Computed values

An In atom (neighbours O at 2.06, 2.12, 2.15, 2.19 and 2.38 Å; nearest metal Ga at 3.06 Å; 5.17 Å from the defect) at an O vacancy (charge +1; the missing O was bonded to 2 In, 1 Ga and 1 Zn; nearest metals In at 2.1 Å, In at 2.2 Å, Ga at 2.4 Å, Zn at 2.5 Å and In at 3.2 Å) in amorphous InGaZnO₄ was studied in HSE06 on r2SCAN geometries (remark: a learned potential made the glass; this form is never the stable one in HSE06), where its s-projected atomic spin population (PAW sphere) equals 0.002 electrons, its p component of the local spin magnetization in the PAW sphere equals 0.001 electrons and its d-orbital spin population in the atom's PAW sphere equals 0.000 electrons. A Ga atom (neighbours O at 1.83, 1.86, 1.88 and 1.90 Å; nearest metal Zn at 2.94 Å; 4.5 Å from the defect) at an O vacancy (charge +1; the missing O was bonded to 4 Zn; nearest metals Zn at 1.9 Å, Zn at 2.0 Å, Zn at 2.8 Å, Zn at 2.9 Å and Zn at 3.2 Å) in amorphous In-Ga-Zn oxide (In:Ga:Zn = 1:3:6) was studied in r2SCAN meta-GGA (remark: a learned potential made the glass; this form is never the stable one in HSE06), where its s-projected atomic spin population (PAW sphere) equals 0.002 electrons, its p component of the local spin magnetization in the PAW sphere equals 0.001 electrons and its d-orbital spin population in the atom's PAW sphere equals 0.001 electrons.